## Sr2SnTiO6 (P4/mmm), initially P4mm
rigid-ion Morse (force field) results
volume: 12.8 Å³/atom

## K3Na2Cl5 (Immm), ε_[010] = +1%, uniaxial
PBEsol results
longest distance from Cl to its first shell of neighbours: 3.116 Å
mean transverse strain: -0.129 %

## CoBr2 (P-3m1)
rev-vdW-DF2 results
volume: 23.6 Å³/atom

## hexagonal YAlO3 (P63/mmc), +3% biaxial strain in the (11-20) plane
vdW-DF-C09 results
energy relative to the unstrained cell: 18.10 meV/atom
mean in-plane stress, positive in tension: 8.181 GPa

## TiW (Cmmm), +1% biaxial strain in the (001) plane
PBE results
density of states within about 0.2 eV of the Fermi level: 1.322 states/eV per atom
mean Fermi velocity: 4.175 10⁵ m/s

## K4NaAgCl6 (Cmmm), [010]–[001] shear strain: +3.38%
revPBE+D3(BJ) results
theoretical band gap: 2.93 eV

## Mg3CdZn2Se6 (P3m1), [1-100]–[0001] shear strain: +3.38%
HSE06@PBE results
theoretical band gap: 2.04 eV

## MoRu11 (R32), ε_[1-100] = +1%, uniaxial
PBE results
density of states within about 0.4 eV of the Fermi level: 0.906 states/eV per atom
energy relative to the unstrained cell: 1.931 meV/atom
uniaxial stress, positive in tension: 4.387 GPa

## MgSnN2 (R-3m)
MACE-MPA-0 (machine-learned potential) results
lowest optical phonon at the zone centre (negative if imaginary): 83.85 cm⁻¹

## In2GaSb3 (Imm2), uniaxial ε_[010] = +1.6%, ε⊥ = 0
PBE results
energy relative to the unstrained cell: 1.967 meV/atom
uniaxial stress, positive in tension: 1.124 GPa

## MgZn2O3 (P-3m1)
PBEsol results
volume: 9.6 Å³/atom

## ScBN2 (R3)
PBE results
remark: doubtful: it includes the strain energy of another functional's geometry
formation energy: -1.24 eV/atom

## MnFePt2 (I-4m2), -1.5% uniaxial strain along [001]
RPBE results
density of states within about 0.2 eV of the Fermi level: 0.654 states/eV per atom
mean Fermi velocity: 3.344 10⁵ m/s
spin polarisation near the Fermi level: 51.77 %
largest spin moment on one atom: 3.542 μB

## TiOF (R-3m), -1% equibiaxial strain in (0001)
PBEsol results
volume: 9.9 Å³/atom

## WCo2Al (Fm-3m), magnetic moments reversed on every other (001) plane
PBEsol results
density: 11.06 g/cm³
mean distance to the nearest neighbour: 2.532 Å

## PI3 (R-3)
rev-vdW-DF2 results
volume: 36.8 Å³/atom